Calculated properties

| Compound | Symmetry | System | Functional | Remark | Formation energy from the elements [eV/atom] |
|---|---|---|---|---|---|
| triclinic MgCd3HgSeTe4 | P1, No. 1 | - | PET-OMat-S+D3(BJ) (machine-learned potential) | - | -0.43 |
| monoclinic Ta2W3S10 | Cm, No. 8 | atomically thin sheet, number of layers: 1 | HSE06+D3(BJ) | doubtful: it includes the strain energy of another functional's geometry | -0.95 |
| In3PSb2 | P-3m1 | - | MS-B86bl | doubtful: it includes the strain energy of another functional's geometry | 0.04 |
| monoclinic Mo3S3SeTe2 | Cm, No. 8 | atomically thin sheet, number of layers: 1 | PET-MAD-S 1.6+D3(BJ) (machine-learned potential) | - | -0.66 |
| trigonal Y3PBi2 | P-3m1, No. 164 | - | DFT-PBEsol | - | -1.16 |
| orthorhombic Ti2Co3NiAl10 | Amm2, No. 38 | - | hybrid DFT (HSE06) | - | -0.48 |
| hexagonal BaPdIn | P-62m, No. 189 | - | hybrid DFT (HSE06) | doubtful: it includes the strain energy of another functional's geometry | -0.68 |
| trigonal Zn6Se5Te | P31m, No. 157 | - | DFT-PBEsol | - | -0.61 |